Simulation summary

ScIn3N4 (Pm-3m), neutral H interstitial, 32-atom cell; GGA-PBEsol; max. displacement of host atoms: 0.289 Å